| Crystal | Space group | System | Theory | Remark | Result |
|---|---|---|---|---|---|
| InGaZnO4 | P2/m | Hf on In's site next to a vacancy of O, with its cations ordered, on the In site with 6 O neighbours at a mean 2.19 Å and the O site with 1 Ga + 3 In neighbours at a mean 2.15 Å, net spin 1 μB at charge +2 and 0 μB at charge +1, in a metastable form at charge +1 | HSE | one charge is never the lowest (negative U); the pair isn't bound at some charges; such values missed their lab check | ΔE_rel at q = +2, initial geometry q = +1 1.09 eV; S (q = +2, from the q = +1 geometry) 51; ħΩ (charge +2, +2/+1 configuration coordinate) 17 meV; ħΩ (charge +1, +2/+1 configuration coordinate) 19 meV; emission bandwidth at 0 K for hole capture by a center of charge +1 0.45 eV |
| the gas-phase ion-pair formation e⁻ + HCOF → FCO⁺ + H⁻ + e⁻ | - | - | CCSD(T)//ωB97X-D3(BJ) | not checked against measurements | Eth (thermochemical, 0 K) 12.89 eV |